According to DFT (r2SCAN), MoCoGa (space group I4mm) has a plasma frequency ωp of 4.42 eV, a root mean square (RMS) electron velocity on the Fermi surface of 4.75 ×10⁵ m/s, a figure of merit ρ0λ of 12.9 ×10⁻¹⁶ Ω m², a minimum plasma frequency of 3.31 eV, a maximum Drude plasma frequency of 4.88 eV and a resistivity × MFP along the best axis of 10.3 ×10⁻¹⁶ Ω m².
At the DFT (r2SCAN) level, La4NiPt3 (space group Pmm2, no. 25) shows a plasma frequency ωp of 4.80 eV, a root mean square (RMS) electron velocity on the Fermi surface of 5.42 ×10⁵ m/s, a figure of merit ρ0λ of 12.1 ×10⁻¹⁶ Ω m², a minimum plasma frequency of 3.76 eV, a maximum Drude plasma frequency of 5.64 eV and a resistivity × MFP along the best axis of 8.89 ×10⁻¹⁶ Ω m².